Calculated properties

* hexagonal Al2 Cu1 Ir1 [P-6m2]: PBEsol (remark: without LO-TO splitting) highest zone-center phonon frequency 349 cm⁻¹